Calculated properties

We ran LDA on Al$_3$NAsSb (P3m1) and found that its lowest optical phonon frequency at Γ (imaginary shown as negative) is 47.82 cm⁻¹.
We ran PBE on TiTa$_3$NbC$_5$ (Imm2) and found that its maximum distance from Ta to its first-shell neighbors is 2.242 angstrom.